{"compound": "Sr2CaSe3", "space_group": "P-3m1", "method": "SCAN", "atomic volume [Å^3/atom]": 29.1}
{"compound": "SrCa2O3", "space_group": "P-3m1", "method": "DFT (LDA)", "atomic volume [Å^3/atom]": 14.1}
{"compound": "Sr4GeSeI2", "space_group": "P2/m", "method": "optB88-vdW", "atomic volume [Å^3/atom]": 36.9}
{"compound": "CaTi2Pt2", "space_group": "I4/mmm", "method": "r²SCAN+SOC", "atomic volume [Å^3/atom]": 20.0}
{"compound": "HgAlSI", "space_group": "P3m1", "method": "SevenNet-0 (machine-learned potential)", "remark": "doubtful: it relaxed to a cell whose proportions differ from the given one's by over 8%", "atomic volume [Å^3/atom]": 39.3}
{"compound": "Ga3PAs2", "space_group": "P3m1", "method": "MACE-MPA-0+D3(BJ) (machine-learned potential)", "atomic volume [Å^3/atom]": 22.0}
{"compound": "Ba6Se3TeS2", "space_group": "C2/m", "system": "under biaxial strain of -2% in the (001) plane", "method": "DFT (PBEsol)", "atomic volume [Å^3/atom]": 34.1}
{"compound": "BaWSe4", "space_group": "I4_1/amd", "system": "under biaxial strain of +2% in the (001) plane", "method": "DFT (r2SCAN)", "atomic volume [Å^3/atom]": 37.8}